Computed values

Within DFT-LDA, Rb<sub>6</sub>Na<sub>2</sub>Nb<sub>2</sub>O<sub>9</sub> [P-1] is found to have a ρ of 4.19 g/cm³.
TlLaThN<sub>2</sub> [I4mm] (NSP calculation) was studied in r2SCAN meta-GGA, where its ρ equals 8.52 g/cm³, its cohesive energy equals 5.60 eV/atom and its Fermi-level density of states equals 0.236 per eV per atom.
LiBaN [P63/mmc] was studied in DFT (PBE), where its ρ equals 5.06 g/cm³ and its cohesive energy equals 3.14 eV/atom.
Within r2SCAN meta-GGA, LaNiCu4 [Cmmm] is found to have a ρ of 8.28 g/cm³, a formation energy ΔE<sub>cp</sub> relative to the most competing phases of -2 meV/atom, a cohesive energy of 4.20 eV/atom and a Fermi-level density of states of 0.55 per eV per atom.
Within r2SCAN+rVV10, ZrTiTe<sub>6</sub> [Pm] is found to have a ρ of 6.61 g/cm³, a formation energy ΔE<sub>cp</sub> relative to the most competing phases of 34 meV/atom, a cohesive energy of 3.94 eV/atom and a Fermi-level density of states of 0.26 per eV per atom.
BaZnGe [P-6m2] (NSP calculation) was studied in DFT (PBE), where its ρ equals 5.43 g/cm³, its cohesive energy equals 2.74 eV/atom and its Fermi-level density of states equals 0.34 per eV per atom.
PX-phase PbTiO<sub>3</sub> was studied in r2SCAN+rVV10, where its ρ equals 6.98 g/cm³, its formation energy ΔE<sub>cp</sub> relative to the most competing phases equals 21 meV/atom and its cohesive energy equals 5.89 eV/atom. Measurements on PbTiO3 (tetragonal, P4mm) find a density of 7.94 g/cm³ (calculated from crystal structure).
Within r2SCAN meta-GGA, niccolite (NiAs) is found to have a ρ of 7.87 g/cm³, a formation energy ΔE<sub>cp</sub> relative to the most competing phases of 8 meV/atom, a cohesive energy of 4.05 eV/atom and a Fermi-level density of states of 0.46 per eV per atom. When NiAs (P63/mmc) is measured, the density is 7.77 g/cm³ (niccolite, hexagonal).
Ta2Co [I4/mcm] was studied in r2SCAN meta-GGA, where its ρ equals 15.23 g/cm³, its formation energy ΔE<sub>cp</sub> relative to the most competing phases equals -42 meV/atom, its cohesive energy equals 7.06 eV/atom and its Fermi-level density of states equals 0.80 per eV per atom.
La<sub>2</sub>RuI<sub>2</sub> [R-3m] was studied in optB86b-vdW, where its ρ equals 6.15 g/cm³ and its formation energy ΔE<sub>cp</sub> relative to the most competing phases equals 159 meV/atom.
Within r2SCAN+rVV10, NbIO6 [P-421m] is found to have a ρ of 5.37 g/cm³, a formation energy ΔE<sub>cp</sub> relative to the most competing phases of 219 meV/atom and a cohesive energy of 4.36 eV/atom.
Within r2SCAN meta-GGA, Tc<sub>2</sub>P<sub>3</sub> [C2/m] is found to have a ρ of 6.69 g/cm³, a formation energy ΔE<sub>cp</sub> relative to the most competing phases of -6 meV/atom, a cohesive energy of 5.13 eV/atom and a Fermi-level density of states of 0.27 per eV per atom.
CoTh<sub>2</sub>N<sub>3</sub> [Immm] was studied in r2SCAN+rVV10, where its ρ equals 11.19 g/cm³, its formation energy ΔE<sub>cp</sub> relative to the most competing phases equals -24 meV/atom, its cohesive energy equals 6.85 eV/atom and its Fermi-level density of states equals 0.20 per eV per atom.
rhombohedral ZnIn2S4 [R3m] was studied in r2SCAN+rVV10, where its ρ equals 4.42 g/cm³, its formation energy ΔE<sub>cp</sub> relative to the most competing phases equals 79 meV/atom and its cohesive energy equals 3.50 eV/atom. In the lab, it shows a density of 4.38 g/cm³ ((III)a layered polytype).
CsRhPtPb2 [No. 119] was studied in DFT (PBE), where its ρ equals 9.14 g/cm³, its formation energy ΔE<sub>cp</sub> relative to the most competing phases equals 30 meV/atom, its cohesive energy equals 3.74 eV/atom and its Fermi-level density of states equals 0.29 per eV per atom.
Within r2SCAN meta-GGA, Rh<sub>4</sub>Ge<sub>5</sub> [P-4c2] is found to have a ρ of 8.93 g/cm³, a formation energy ΔE<sub>cp</sub> relative to the most competing phases of 5 meV/atom, a cohesive energy of 5.06 eV/atom and a Fermi-level density of states of 0.06 per eV per atom.